ClF3 on a (2×2)-O overlayer at fcc hollows on Ir(111), θ_O = 1/4 ML, intact molecule, surface coverage 0.98 nm^-2 | r²SCAN+rVV10 (remark: not checked against measurements; partly dissociated, with a bond stretched by over 18%; at best metastable, as a reacted form is lower in r2SCAN+rVV10) | adsorption energy (negative if bound): -0.95 eV
AsH3 adsorbed on fluorinated β-Ga2O3(010), with 2.9 terminal F and 8.7 bridging F per nm², coverage 0.73 per nm², intact | ωB97M-V//r²SCAN+rVV10 (remark: not checked against measurements; the surface is metastable, as it has a lower form; a bond of the surface opens) | adsorption energy (negative if bound): -1.16 eV
aniline adsorbed on amorphous Al2O3 with 7.2 F per nm², intact molecule, surface coverage 0.90 nm^-2 | HSE06-D3//r²SCAN+rVV10 (remark: not checked against measurements; one small patch, and a learned potential made the glass; the surface is metastable, as it has a lower form; a bond of the surface opens) | adsorption energy (negative if bound): -2.12 eV
GeH4 + bare rutile SnO2(110) system, intact molecule, surface coverage 0.78 nm^-2 | ωB97M-V//r²SCAN+rVV10 (remark: not checked against measurements; depends on the slab's thickness; at best metastable, as a reacted form is lower in r2SCAN+rVV10) | adsorption energy (negative if bound): -0.68 eV
HCl adsorbed on Si(100)-(2×1), with one NH2 and one H on each dimer, and every NH2 on the same side of the row, coverage 0.85 per nm², intact | rev-vdW-DF2//r²SCAN+rVV10 (remark: not checked against measurements; at best metastable, as a reacted form is lower in r2SCAN+rVV10) | adsorption energy (negative if bound): -0.24 eV
SiHMe3 adsorbed on hydroxylated anatase TiO2(001), with 4.7 terminal OH per nm², coverage 0.78 per nm², intact | rev-vdW-DF2//r²SCAN+rVV10 (remark: not checked against measurements; the real surface's reconstruction is left out) | adsorption energy (negative if bound): -0.39 eV
adsorbed NbF5 on alpha-cristobalite SiO2(101), 4.9 single SiOH/nm², intact molecule, surface coverage 0.61 nm^-2 | r²SCAN+rVV10 (remark: this method missed its lab check; counts from the monomer, though the vapour can be largely dimers) | adsorption energy (negative if bound): -1.23 eV
H2O on Si0.5Ge0.5(100)-(2×1):Cl, one Cl on every dimer atom, intact molecule, surface coverage 0.82 nm^-2 | ωB97M-V//r²SCAN+rVV10 (remark: not checked against measurements; one random arrangement of the alloy) | adsorption energy (negative if bound): -0.57 eV
RhCl(PF3)2 adsorbed on the Rh(111) surface precovered with 10.2 × 10^14 Si atoms/cm², simulation cell of 1.57 nm² in the surface plane | r²SCAN+rVV10//rev-vdW-DF2 (remark: the same calculation in rev-vdW-DF2 missed its lab check on clean surfaces; an adsorbed state may be short-lived; it may split as it lands; the slab's lower magnetic state isn't used) | adsorption energy (negative if bound): -4.26 eV
SiCl2I2 adsorbed on Si-terminated TaSi2(10-12) | optB88-vdW//rev-vdW-DF2 (remark: the same calculation in rev-vdW-DF2 missed its lab check) | adsorption energy (negative if bound): -0.65 eV | formation energy (against HCl(g), SiH4(g), HI(g) and H2(g)): -3.60 eV
N2O adsorbate on NH2/NH-terminated β-Si3N4(0001) (6.0 NH2 nm⁻², 6.0 NH nm⁻²), intact molecule, surface coverage 0.67 nm^-2 | rev-vdW-DF2//r²SCAN+rVV10 (remark: not checked against measurements) | adsorption energy (negative if bound): -0.20 eV
CH3NCH2 adsorbed on the Si-terminated NbSi2(10-12) surface | optB88-vdW//rev-vdW-DF2 (remark: the same calculation in rev-vdW-DF2 missed its lab check) | adsorption energy (negative if bound): -1.84 eV | formation energy (against CH4(g), NH3(g) and H2(g)): 1.21 eV
C2H4/Mo(110) | rev-vdW-DF2 (remark: this method missed its lab check) | adsorption energy (negative if bound): -1.79 eV | formation energy (against CH4(g) and H2(g)): 0.56 eV
HCN/NiSi(111) with mixed Ni/Si termination | RPBE//rev-vdW-DF2 (remark: the same calculation in rev-vdW-DF2 missed its lab check) | adsorption energy (negative if bound): -1.33 eV | formation energy (against CH4(g), NH3(g) and H2(g)): 1.87 eV
NH3 on the clean diamond(100)-(2×1) surface with symmetric dimers, intact molecule, surface coverage 0.99 nm^-2 | r²SCAN+rVV10 in VASP (remark: this method missed its lab check) | adsorption energy (negative if bound): -1.04 eV
CH3OH/Ru(0001) | RPBE//rev-vdW-DF2 (remark: the same calculation in rev-vdW-DF2 missed its lab check) | adsorption energy (negative if bound): -0.12 eV | formation energy (against CH4(g), H2O(g) and H2(g)): 1.17 eV